Calculated properties

| Crystal | Space group | Case | Functional | Result |
|---|---|---|---|---|
| CoY3 | Pnma, orthorhombic | (001) surface plane, 12.3 Å thick film | BEEF-vdW | mean density of states in a window of roughly ±0.2 eV centred on E_F 1.381 states/eV per atom |
| AlPdIrZr | F-43m, cubic | - | OFR2 | mean density of states in a window of roughly ±0.2 eV centred on E_F 0.556 states/eV per atom; avg. Fermi velocity v_F 4.634 10⁵ m/s |
| IrRu2Sc3 | P-3m1, trigonal | (10-10) surface plane, 11.7 Å thick film | vdW-DF | mean density of states in a window of roughly ±0.2 eV centred on E_F 0.580 states/eV per atom |
| Cu3Ni | I4/mmm, tetragonal | (100) surface plane, 3.6 Å thick film | GGA-PBEsol | mean density of states in a window of roughly ±0.2 eV centred on E_F 0.822 states/eV per atom |
| Ga4NiPd2Ca | R-3m, rhombohedral | (10-10) surface plane, 4.8 Å thick film | GGA-PBEsol | mean density of states in a window of roughly ±0.2 eV centred on E_F 0.524 states/eV per atom |
| NiCr4V5 | P4/mmm, tetragonal | (110) surface plane, 8.2 Å thick film | BLYP | mean density of states in a window of roughly ±0.2 eV centred on E_F 1.119 states/eV per atom |
| GaInSc4N2 | P-6m2, hexagonal | (11-20) surface plane, 6.4 Å thick film | HISS | mean density of states in a window of roughly ±0.2 eV centred on E_F 0.447 states/eV per atom |
| LaFeSi3 | I4mm | - | r2SCAN+rVV10 | mean density of states in a window of roughly ±0.2 eV centred on E_F 0.435 states/eV per atom |
| Ir2CoZn | - | (110) film, about 8 Å thick, with Ru for the outermost Co | HSE | mean density of states in a window of roughly ±0.2 eV centred on E_F 0.404 states/eV per atom; spin polarization around the Fermi energy -28.90 %; maximum spin magnetic moment on a single atom 2.208 Bohr magnetons |
| TaSr2O4 | I4/mmm, tetragonal | (100) surface plane, 8.0 Å thick film | HSE | mean density of states in a window of roughly ±0.2 eV centred on E_F 0.315 states/eV per atom |
| Ga3NiCo2 | P4/mmm, tetragonal | (110) surface plane, 5.9 Å thick film | GGA-PBEsol | mean density of states in a window of roughly ±0.2 eV centred on E_F 0.906 states/eV per atom |
| W2Ta5 | R-3m, rhombohedral | (0001) surface plane, 6.5 Å thick film | r2SCAN+rVV10 | mean density of states in a window of roughly ±0.2 eV centred on E_F 1.356 states/eV per atom |
| L10 HgPt | - | - | GGA-PBEsol | mean density of states in a window of roughly ±0.2 eV centred on E_F 0.266 states/eV per atom; avg. Fermi velocity v_F 10.53 10⁵ m/s |
| SnLaMg | I4/mmm, tetragonal | (100) surface plane, 9.1 Å thick film | r²SCAN | mean density of states in a window of roughly ±0.2 eV centred on E_F 0.668 states/eV per atom |
| RuCo2Ni | P-6m2 | (11-20) surface, 7.7 Å film | GGA-PBEsol | mean density of states in a window of roughly ±0.2 eV centred on E_F 1.555 states/eV per atom; spin polarization around the Fermi energy -39.77 %; maximum spin magnetic moment on a single atom 1.815 Bohr magnetons |
| ZrTe2 (zirconium(IV) telluride) | R-3m, rhombohedral | two-dimensional structure, 1L | HSEsol+SOC | mean density of states in a window of roughly ±0.2 eV centred on E_F 0.218 states/eV per atom |